- Sn-substituted HfO₂ with the tetragonal P42/nmc structure and an Sn cation fraction of 6.25%, on a (001) polar-phase template at -2% epitaxial strain, in its own energetically favored orientation, one Hf₃₀Sn₂O₆₄ quasirandom configuration: GGA-PBEsol (remark: not checked against measurements; the tetragonal cell is distorted, and is tetragonal only on average) mean electronic dielectric constant 5.08
- gas-phase dissociative ionization e⁻ + IrCp(CO)2 → IrCp(CO) + CO⁺ + 2 e⁻: PBE0-D3(BJ)//ωB97X-D3(BJ) (remark: not checked against measurements; a ground state's spin is unsure) thermochemical threshold at 0 K 17.08 eV
- the Σ55 (756)[11-2] symmetric tilt grain boundary in bcc Nb: r2SCAN + Landauer transport (remark: this method missed its lab check; may not be converged) areal resistance 0.496 fΩ m², average reflection probability R 48.2 %, conductance per area from the Landauer formula 0.9709 ×10¹⁵ S/m²
- scission of surface-bound CCHCCHC into surface-bound CCHC and CHC on Ru(0001): harmonic transition-state theory on rev-vdW-DF2 (remark: this method missed its lab check on barriers) log10 of the forward rate coefficient in s⁻¹ at 200 °C 1.5, log10 of the forward rate coefficient in s⁻¹ at 300 °C 3.7, log10 of the forward rate coefficient in s⁻¹ at 400 °C 5.2, log₁₀(k_−1/s⁻¹), reverse step, per site with θ = 1 for each reacting adsorbate, T = 300 °C 3.9